Task: estimate the r2SCAN result for ZnCdAl4Se8 (C2).
Answer: ΔE_mix vs. I-4 CdAl2Se4 and I-4 ZnAl2Se4 5.108 meV/atom